We ran PET-OMAD-S (machine-learned potential) on Sn5AuSb4 (space group I4/mmm) and found that its volume is 26.9 Å^3/atom. We ran PET-OMAD-S (machine-learned potential) on Sn substituting for Zr (17-fold site) in Zr5Ga3O (space group P63/mcm) (1 in 20) and found that its substitution energy is 1.66 eV. We ran GGA-PBEsol on the (101) surface of PdAuIn4 (space group P4/mmm) (14.9 Å film) and found that its surface energy γ is 0.79 J m-2. We ran r²SCAN on neutral antisite Ti on the Ta sublattice (Ti_Ta) (site 1 of 3) in V2TiTa3C6 (space group P3m1) (vs. pure elements, 48 atoms/cell) and found that its E_f is -0.96 eV. When PtRh4 (001) (space group I4/m) (slab thickness = 7.6 Å) is calculated with r²SCAN+SOC (remark: doubtful: it includes the strain energy of another functional's geometry), the surface energy γ is 2.56 J m-2. When Hg-site In (In_Hg) in ordered Cs0.5Rb0.5Cd0.5Hg0.5Sb (space group P3m1) (1-in-4 replacement) is calculated with SCAN+rVV10 (remark: doubtful: it includes the strain energy of another functional's geometry), the substitution energy is 0.58 eV. We ran r²SCAN+SOC on a (010) slab of cobalt arsenide sulfide (CoAsS) (space group Pmn2_1) (slab thickness = 4.5 Å) (remark: doubtful) and found that its electron work function is 4.73 eV. We ran GGA-PBEsol on Ru-site Co (Co_Ru) (14-fold site) in Al4AuRu3 (space group Pmmm) (1-in-12 replacement) and found that its substitution energy is 0.57 eV. When a sheet of Nb3Se2 (space group I4/mmm) (1 ML) is calculated with LDA, the electronic density of states near the Fermi level (within about 0.2 eV) is 0.365 states/eV per atom. We ran rMS-RPBEl on a neutral vacant Te site (Va_Te) (next to 1 Mg and 3 Zn) in ordered Mg0.25Zn0.75S0.5Te0.5 (space group Pm) (vs. pure elements, 32 atoms/cell) (remark: doubtful: it includes the strain energy of another functional's geometry) and found that its E_f is 2.21 eV. We ran LAK on ordered NbTe1.75S0.25 (space group P3m1) (remark: doubtful: the cells may differ in a second way, such as a distortion that only some of them made, so their differences needn't come from the stated change) and found that its electronic density of states near the Fermi level (within about 0.4 eV) is 0.679 states/eV per atom. When the (100) surface of YIrZn (space group Cmcm) (8.3 Å film) is calculated with r²SCAN-L, the electronic density of states near the Fermi level (within about 0.2 eV) is 0.412 states/eV per atom. When O-site P (P_O) in normal spinel magnesium aluminium oxide (1-in-32 replacement) is calculated with HSE06, the theoretical maximum bandgap in the neighbourhood of the Fermi energy is 3.140 eV, the theoretical gap between the highest occupied and lowest unoccupied levels is 0.782 eV, the net spin magnetic moment per cell is 1 μ_B and the largest local magnetic moment (spin contribution) is 0.328 μ_B. We ran HISS on CdAg2SiSSe3 (010) (space group Cm) (slab thickness = 12.2 Å) and found that its theoretical minimum direct band gap is 2.362 eV. When Ni6SiS2 (space group I4mm) is calculated with GGA-PBEsol, the lowest optical phonon frequency at Γ (imaginary shown as negative) is 66.30 1/cm. We ran GGA-PBEsol on Bi2Mn2Ca (010) (space group P2_1/m) (slab thickness = 4.0 Å) (remark: not the ground state) and found that its average nearest-neighbour interatomic distance is 2.774 Å, its distance between the top and bottom atomic planes of the slab is 2.865 Å and its shortest interatomic distance d_min is 2.574 Å.